DFT results

Ca2 Na1 in P-3m1, No. 164
functional: r²SCAN
volume: 42 Å^3/atom

P2 Th1 in P2<sub>1</sub>/m, No. 11, temperature: 300
functional: Boltzmann equation in PET-OMat, on a structure that the potential relaxed and DFT didn't
off-diagonal share of the lattice thermal conductivity at 300 K in an MLIP-based BTE calculation: 1 %
fraction of the scattering of heat-carrying phonons arising from four-phonon (4ph) processes at 300 K in a Boltzmann transport calculation with a machine learning interatomic potential (MLIP): 5 %
Λ<sub>50</sub> at 300 K (phonon BTE, MLIP): 34.2 nm

Au2 Mg1 Y2 in P4/mbm, No. 127
functional: GGA-PBE
net magnetic moment μ: 0.0 μB/atom

Cl2 Si1 Y2 in P-3m1, No. 164
functional: HSE
theoretical minimum direct band gap: 0.81 eV